Simulation summary

Within HSE06 ΔSCF on r2SCAN+rVV10 geometries, an O atom (bonded to C, and to Al of the surface) of intact adsorbed acetylacetone (enol) on hydroxylated α-Al2O3(1-102), with 4.1 terminal OH and 4.1 bridging OH per nm² (coverage 0.82 per nm²) (remark: not checked against measurements; at best metastable, as a reacted form is lower) is found to have a shift in oxygen 1s binding energy from that of oxygen bonded to carbon in acetylacetone vapor of 0.03 eV.